Calculated properties

Task: estimate the DFT (PBEsol) result for Hf2Rh [I4/mcm].
Answer: ħω_p (directional average) 3.488 eV, Drude ħω_p (ab-plane component) 3.365 eV, ħω_p,c 3.721 eV, ρ0λ averaged over transport directions 11.36 10⁻¹⁶ Ω m², (ρλ)_ab 11.30 10⁻¹⁶ Ω m² and ρ × λ parallel to the c axis 11.49 10⁻¹⁶ Ω m²

Q: What does r2SCAN meta-GGA give for In2GaAs2Sb [P-3m1] (+2.25% shear, axes [0001] and [1-100]) (remark: doubtful: differences from other cells or methods may come from unequal k-meshes, smearings or other settings)?
A: The ħω_p (directional average) is 5.959 eV and the ρ0λ averaged over transport directions is 13.88 10⁻¹⁶ Ω m².

Task: estimate the r2SCAN meta-GGA result for CaZnGe [P4/nmm] (at the lattice parameters of CaZnSn) (remark: doubtful).
Answer: ħω_p (directional average) 2.045 eV, Drude ħω_p (ab-plane component) 2.456 eV, ħω_p,c 0.688 eV and ρ × λ parallel to the c axis 481.1 10⁻¹⁶ Ω m²